Calculated properties

Compound & Space group & Method & Enthalpy of formation [eV/atom] \\
\hline
Cs$_2$RbAgGe$_9$ (cesium rubidium silver germanide) & P4, No. 75 & r²SCAN & -0.08 \\
Nb$_9$AuIn intermetallic & I4mm, No. 107 & r²SCAN & -0.01 \\